{"formula": "NH₃ adsorbed on Ir(111) with a precoverage of 2.9 PF₃ nm⁻²", "case": "periodic surface cell of 1.03 square nanometres", "xc": "rev-vdW-DF2", "closest N(ads)–Ir(surf) contact [angstrom]": 2.15, "maximum N–H bond distance in the adsorbate [angstrom]": 1.03}